Computed values

crystal	symmetry	method	remark	result
AgBiP$_2$S$_6$	P-1	r2SCAN+SOC	The undoped crystal's own electrons and holes change the coefficient by 10 μV/K or more up to 10¹⁸ per cm³ at 900 K, and the second set's often at heavier doping and lower temperature too. Those values hang on the gap, and on giving electrons and holes the same relaxation time. r2SCAN usually makes a gap too narrow. HSE06 gives these bands a gap of 1.56 eV	undoped carriers of each sign (600 K) 5e+15 per cm³; undoped carriers of each sign (900 K) 3.1e+17 per cm³
tetragonal ZrOS	P4/nmm	HSE06+SOC	-	undoped carriers of each sign (900 K) 2e+15 per cm³